First-principles data

[DFT-HSE06] InAlSe2 [C2/c], (001) surface, 22.1 Å film: mean nearest-neighbour (NN) spacing = 2.534 angstrom, height difference between the highest and lowest nuclei in the film = 21.07 angstrom, minimum interatomic distance = 2.270 angstrom
[DFT-r2SCAN] pyrite platinum pernitride, (001)-oriented surface, film thickness 7.2 Å: mean nearest-neighbour (NN) spacing = 1.509 angstrom, height difference between the highest and lowest nuclei in the film = 6.478 angstrom, minimum interatomic distance = 1.252 angstrom